formula & case & functional & remark & core-level C 1s binding-energy shift (relative to C bonded to H, 2 C and Hf in gaseous Hf(MeCp)2Me(OMe), a mean over 4 such atoms) [eV] \\
\hline
OH-terminated m-HfO$_{2}$($\bar{1}$11) (terminal OH: 2.3 nm⁻², bridging OH: 2.3 nm⁻²) & C atom (in C13H17Hf; bonded to H, 2 C and Hf; one of 8 alike) of the adsorbed product of the step O-H* + Hf(MeCp)2Me(OMe) → O-Hf(MeCp)2Me* + MeOH, adsorbate coverage of 0.76 per nm² & HSE06 ΔSCF on r2SCAN+rVV10 geometries & not checked against measurements; the product may have lower forms & -0.25 \\